DFT results

When a Ga atom (bonded to 5 O; 3.39 Å from the defect) at an O vacancy holding one H (charge +1; as H on metal; the missing O was bonded to 3 In; nearest metals In at 1.9 Å, In at 2.2 Å, In at 2.3 Å, Ga at 2.9 Å and Ga at 3.5 Å) in amorphous InGaZnO4 (cooled at 3 K/ps) is calculated with HSE06 on r²SCAN geometries (remark: such values missed their lab check; a learned potential made the glass), the quadrupole coupling C_Q of ⁷¹Ga is 9.1 MHz.